Calculations on matlockite-type SrBrF (space group P4/nmm) with r2SCAN meta-GGA (remark: without LO-TO splitting) yield a top optical phonon of 294 cm-1.

With r2SCAN+U, we obtain for SrLaMnSbO6 (space group Pc) (remark: without LO-TO splitting) a top optical phonon of 663 cm-1.

With r2SCAN meta-GGA, we obtain for La4AuO7 (space group C2/m) (remark: has imaginary modes; without LO-TO splitting) a top optical phonon of 564 cm-1.

Calculations on BaLaAuS3 (space group Cmcm) with r2SCAN+rVV10 (remark: without LO-TO splitting) yield a top optical phonon of 279 cm-1.